Simulation summary

r²SCAN+rVV10 gives the reaction Ge-Se + H2 → Ge-H + H-Se of one molecule with one Ge-Se bond in amorphous GeSe (at one 2.4 Å bond picked for a low product, with the attacked Ge bonded to 4 Se, and the leaving Se to 2 Ge at an angle of 94° to the bond, with the molecule beside it, before it reacts) (remark: a learned potential made the glass) a Bader charge on the attacked Ge atom of 0.97 e, an AIM charge on the departing selenium atom of -0.46 e, a Bader effective charge of the attacking H atom from the molecule of -0.03 e and a Bader charge q(H) of the transferred atom of -0.02 e.